DFT results

Calculations on Cu<sub>2</sub>IrZr<sub>3</sub> (Cmmm) with r2SCAN yield an unscreened Drude plasma energy of 4.11 eV, a smallest eigenvalue of the unscreened plasma frequency tensor of 3.17 eV, a position of the lowest plasmon resonance of 13.69 eV, a plasmonic quality factor −ε<sub>1</sub>/ε<sub>2</sub> at 633 nm of 0.47, a solar absorptance α<sub>s</sub> (opaque) of 39 % and a visible light transmission (VLT) through a 10 nm film of 32 %. With r2SCAN+rVV10, we obtain for PuEr<sub>3</sub>Rb<sub>3</sub>S<sub>8</sub> (R-3m) a nearest-neighbour bond length d(Pu–S) of 2.70 Å, a nearest-neighbour bond length d(Er–S) of 2.72 Å and a nearest-neighbour bond length d(Rb–S) of 3.31 Å. Calculations on FeMnLaP<sub>2</sub> (I-4m2) with r2SCAN yield a number of electrons in occupied 5d states per La atom of 2.2, a number of electrons in occupied 4f states per La atom of 0.2, a lanthanum 4f band centre (filled states only, Fermi level at zero) of -2.01 eV, a number of electrons in occupied 3d states per Mn atom of 5.8, a manganese 3d band centre (filled states only, Fermi level at zero) of -2.69 eV and a number of electrons in occupied 3d states per Fe atom of 6.8. With r2SCAN+U, we obtain for In<sub>2</sub>CeNaI<sub>6</sub> (R3) a number of electrons in occupied 5d states per Ce atom of 1.7, a number of electrons in occupied 4f states per Ce atom of 1.2, a DOS-weighted average of E − E<sub>VBM</sub> over occupied Ce 4f states of -0.31 eV, a number of electrons in occupied 5s states per In atom of 2.0, a DOS-weighted average of E − E<sub>VBM</sub> over occupied In 5s states of -2.54 eV and a number of electrons in occupied 5p states per In atom of 0.9. With r2SCAN, we obtain for Au<sub>3</sub>SrBa<sub>3</sub> (P2<sub>1</sub>/m) a density of states at the Fermi energy of 0.65 per eV per atom. Calculations on ordered Cs<sub>0.5</sub>Rb<sub>0.5</sub>Br<sub>0.5</sub>Cl<sub>0.5</sub> (F-43m) with HSE06 yield a calculated minimum direct band gap of 6.07 eV and a calculated E<sub>gap</sub> with SO coupling of 5.95 eV. Calculations on LaNb2Os2 (I4/mmm) with r2SCAN yield an unscreened Drude plasma energy of 3.90 eV, a smallest eigenvalue of the unscreened plasma frequency tensor of 3.55 eV, a position of the lowest plasmon resonance of 13.30 eV, a solar absorptance α<sub>s</sub> (opaque) of 45 %, a visible light transmission (VLT) through a 10 nm film of 22 % and a hyperbolic bandwidth of 0.00 eV. Calculations on C38H22Br2N2O6Zn (P-1) with r2SCAN+rVV10 yield a mean Bader effective charge Q<sub>B</sub> of N of -1.34 e, a mean Bader effective charge Q<sub>B</sub> of H of 0.08 e, a mean Bader effective charge Q<sub>B</sub> of Zn of 1.42 e, a mean Bader effective charge Q<sub>B</sub> of C of 0.18 e, a mean Bader effective charge Q<sub>B</sub> of O of -1.21 e and a mean Bader effective charge Q<sub>B</sub> of Br of -0.09 e.